Simulation summary

Q: What does MS0 give for an indium dopant on a gallium site (In_{Ga}) (site 2 of 2) in Ga3 Sc5 [C2/m, No. 12] (1 in 12) (remark: doubtful: it includes the strain energy of another functional's geometry)?
A: The substitution energy is 0.41 eV.

Q: What does HSE06 hybrid DFT give for an iridium dopant on a tungsten site (Ir_{W}) in Al12 W1 [Im-3, No. 204] (1 in 4) (remark: doubtful)?
A: The substitution energy is -2.03 eV.

Q: What does MACE-MPA-0 (machine-learned potential) give for Fe substituting for Zn (site 3 of 4) in Zn6SSe5 [Pmm2] (1 in 24)?
A: The substitution energy is 1.61 eV.

Q: What does PET-OMat-S (machine-learned potential) give for an indium dopant on a palladium site (In_{Pd}) in P1 Pd1 Sr1 [P213, No. 198] (1 in 8)?
A: The substitution energy is 1.46 eV.

Q: What does WC give for Ag substituting for Cu in K2CuP [Cmcm] (1 in 8) (remark: doubtful: it includes the strain energy of another functional's geometry)?
A: The substitution energy is -0.14 eV.

Q: What does HSE06 hybrid DFT give for a germanium dopant on a tungsten site (Ge_{W}) in monoclinic MgWO4 (1 in 8) (remark: doubtful: two programs disagree under PBEsol)?
A: The substitution energy is 6.54 eV.

Task: estimate the r2SCAN+rVV10 result for an antimony dopant on a tellurium site (Sb_{Te}) (site 2 of 3) in Pb2 Se1 Te1 [Pm, No. 6] (1 in 6) (remark: doubtful).
Answer: substitution energy 1.29 eV

Task: estimate the r2SCAN meta-GGA result for a germanium dopant on a tin site (Ge_{Sn}) in O4 Sn1 Sr2 [P42/ncm, No. 138] (1 in 4) (remark: doubtful: this method may have relaxed the cell to another structure than the given one).
Answer: substitution energy 0.04 eV

Q: What does r2SCAN meta-GGA give for Sb substituting for Sn in Pd6SnBi2 [Cm] (1 in 4) (remark: doubtful)?
A: The substitution energy is 0.40 eV.

Q: What does optB86b-vdW give for a titanium dopant on a zirconium site (Ti_{Zr}) in Al3 Au2 Hf2 Ir1 Zr1 [Amm2, No. 38] (1 in 4) (remark: doubtful: it includes the strain energy of another functional's geometry)?
A: The substitution energy is 0.61 eV.

Task: estimate the MACE-MPA-0 (machine-learned potential) result for a vanadium dopant on a zirconium site in In1 Ni1 Ru1 Zr1 [F-43m, No. 216] (1 in 8).
Answer: substitution energy 1.20 eV

Task: estimate the OFR2 result for an indium dopant on a tin site (In_{Sn}) in Si4 Sn1 [Imm2, No. 44] (1 in 10) (remark: doubtful: it includes the strain energy of another functional's geometry).
Answer: substitution energy 0.43 eV

Q: What does rev-vdW-DF2 give for a lead dopant on a tin site (Pb_{Sn}) (next to 6 S) in Hf2 S7 Se1 Sn2 [P3m1, No. 156] (1 in 6)?
A: The substitution energy is 1.33 eV.

Task: estimate the SG4 result for Mo substituting for W in WAl5 [C2/c] (1 in 6) (remark: doubtful: it includes the strain energy of another functional's geometry).
Answer: substitution energy -0.52 eV

Task: estimate the GAM result for a niobium dopant on a tellurium site (Nb_{Te}) in K2 S3 Te1 [P21/c, No. 14] (1 in 4).
Answer: substitution energy -1.47 eV

Task: estimate the PET-OMat-S (machine-learned potential) result for a titanium dopant on a chromium site (Ti_{Cr}) in Cr2 Mg1 Te4 [I41/amd, No. 141] (1 in 8).
Answer: substitution energy -0.86 eV

Q: What does HSE06 hybrid DFT give for a cobalt dopant on a palladium site (Co_{Pd}) in Al11 La1 Pd1 [C2/m, No. 12] (1 in 4) (remark: doubtful: it includes the strain energy of another functional's geometry)?
A: The substitution energy is 1.43 eV.

Q: What does rev-vdW-DF2 give for a zirconium dopant on a tantalum site (Zr_{Ta}) in Co1 Ta2 [I4/mcm, No. 140] (1 in 16) (remark: doubtful: it includes the strain energy of another functional's geometry)?
A: The substitution energy is 0.23 eV.

Task: estimate the r2SCAN+SOC result for As substituting for Te in Ge7S2Se4Te [R3m] (1 in 4) (remark: doubtful: it includes the strain energy of another functional's geometry).
Answer: substitution energy 0.19 eV

Q: What does r2SCAN+rVV10 give for V substituting for Al in tau-MnAl [P4/mmm] (1 in 16) (remark: doubtful)?
A: The substitution energy is 0.18 eV.

Q: What does r2SCAN+D3(BJ)-ATM+SOC give for a zirconium dopant on an aluminum site (Zr_{Al}) (site 1 of 2) in D022 NbAl3 (1 in 27)?
A: The substitution energy is 1.01 eV.

Q: What does r2SCAN+rVV10 give for an arsenic dopant on a silicon site (As_{Si}) in Ca1 Rh1 Si1 [P4/nmm, No. 129] (1 in 8)?
A: The substitution energy is -0.20 eV.

Q: What does r2SCAN+SOC give for Si substituting for C in TiNb2C2 [C2/c] (1 in 12) (remark: doubtful: it includes the strain energy of another functional's geometry)?
A: The substitution energy is 3.40 eV.

Task: estimate the DFT (PBEsol) result for a silicon dopant on a germanium site (Si_{Ge}) (3-fold site) in Ge3 La2 Pt2 [P21/m, No. 11] (1 in 12).
Answer: substitution energy 0.00 eV